According to r2SCAN+rVV10, I41/amd Sn (100)/Pn-3m Cu2O (110) has a shortest film–substrate distance of 2.51 angstrom.
At the r2SCAN with HSE06 band edges level, TaSi2 on AlP (001) (remark: this method failed a lab check: a barrier's change between two contacts on one III–V crystal; this method failed a lab check: a barrier's change between two nitrides or other such compounds on Si or Ge) shows an electron Schottky barrier of 0.778 eV and a hole Schottky barrier of 1.48 eV.